First-principles data

## Ag$_3$Cu$_4$ (R3, No. 146)
DFT-LDA results
density of states N(E) averaged over approximately E$_F$ ± 0.4 eV: 0.285 states/eV per atom

## Cr$_3$InTe$_8$V (R3m, No. 160), neutral Cr on the Te site (Cr$_{\mathrm{Te}}$) (next to 2 Cr and 1 V), 26-site supercell
GGA-PBEsol results
density of states N(E) averaged over approximately E$_F$ ± 0.4 eV: 0.405 states/eV per atom
near-E$_F$ spin polarization: 61.42 %
cell spin magnetic moment: 27.46 Bohr magnetons
max. atomic spin moment m$_s$: 4.043 Bohr magnetons